surface of HO–Si(O)–CH2–Si(O)(O)–NH2 dimers strained by +0.5% | PBE | strain and crowding energy: 1.31 eV per dimer | ionisation energy: 3.82 eV
Si–O–Si(NH)(O) dimer capped with chlorine on the left and bromine on the right, at a strain of +2% | PBE | strain and crowding energy: 0.83 eV per dimer | ionisation energy: 5.55 eV
Si dimer terminated by Cl on the left atom and H on the right at a strain of −1% | PBE | strain and crowding energy: 0.05 eV per dimer | ionisation energy: 5.23 eV
Br–Si–O–Si(NH)(O)–Br dimers at +2% strain | PBE | strain and crowding energy: 0.90 eV per dimer | ionisation energy: 5.49 eV